We ran r2SCAN+rVV10 on the etch step *RuCl2 + *Cl → RuCl3(g) (the Ru is an adatom, and takes Cl from the terrace) on Ru(0001) with 4.0 Cl per nm² on its terrace (1.01 nm² cell) (remark: a structure isn't fully relaxed; other bonds change too) and found that its net Bader charge on the reacting Cl atom at the saddle point is -0.49 e.
When tetragonal (P42/nmc) Hf0.5Zr0.5O2 with Si on 6.25% of the cation sites (clamped to the polar phase's (111) plane at +3% biaxial strain, in its own lowest orientation, one quasi-random Hf15Zr15Si2O64 cell) is calculated with PBEsol (remark: the same calculation in r2SCAN+rVV10 missed its lab check; the tetragonal cell is distorted, and is tetragonal only on average), the E − E(monoclinic film) is -10.4 meV per formula unit.
When gaseous NbO(OMe)⁺ (cation of: methoxooxoniobium) is calculated with ωB97M-V//ωB97X-D3(BJ), the ground-state multiplicity is 2.
We ran r2SCAN + T-matrix and Boltzmann transport on Sb on In's site in zinc-blende InP [F-43m] (charge +1, 1 unpaired electron, no free-carrier scattering, 1e20 defects/cm³) (remark: this method missed its lab check on dopants that give free carriers; the defect's scattering is probably a little low; leaves out scattering by the defect's spin or reorientation) and found that its lattice thermal conductivity κL at 300 K for a boundary mean free path of 20 nm is 3.76 W m⁻¹ K⁻¹, its lattice thermal conductivity κL at 300 K for a boundary mean free path of 100 nm is 7.76 W m⁻¹ K⁻¹ and its lattice thermal conductivity κL at 300 K for a boundary mean free path of 1000 nm is 13.1 W m⁻¹ K⁻¹.